Simulation summary

With transition-state theory on r²SCAN+rVV10 with PBEsol's prefactor, we obtain for a single Cr atom adsorbed at an A-type, square-microfaceted step of Pd(111) (remark: this method missed its lab check on barriers; the slab's magnetism may be an artefact) a k_edge per path for hopping along the step foot (T = 25 °C) of 840000 s⁻¹, a k_edge per path for hopping along the step foot (T = 100 °C) of 1.9e+07 s⁻¹, a k_edge per path for hopping along the step foot (T = 250 °C) of 6.8e+08 s⁻¹ and a k_edge per path for hopping along the step foot (T = 400 °C) of 5e+09 s⁻¹. With transition-state theory on r²SCAN+rVV10, we obtain for a single Mn atom adsorbed at an A-type, square-microfaceted step of Os(0001) (remark: this method missed its lab check on barriers) a k_edge per path for hopping along the step foot (T = 25 °C) of 220 s⁻¹, a k_edge per path for hopping along the step foot (T = 100 °C) of 26000 s⁻¹, a k_edge per path for hopping along the step foot (T = 250 °C) of 6e+06 s⁻¹ and a k_edge per path for hopping along the step foot (T = 400 °C) of 1.2e+08 s⁻¹. With transition-state theory on RPBE with r²SCAN+rVV10's prefactor, we obtain for a single In adatom at an A step (with a square microfacet) of Re(0001) (remark: the same calculation in r2SCAN+rVV10 missed its lab check on barriers) a k_edge per path for hopping along the step foot (T = 25 °C) of 8.2e+07 s⁻¹, a k_edge per path for hopping along the step foot (T = 100 °C) of 6.5e+08 s⁻¹, a k_edge per path for hopping along the step foot (T = 250 °C) of 6.9e+09 s⁻¹ and a k_edge per path for hopping along the step foot (T = 400 °C) of 2.6e+10 s⁻¹.